{"formula": "ReTe2", "sg": "Pa-3", "xc": "LDA", "energy of formation [eV/atom]": 0.18}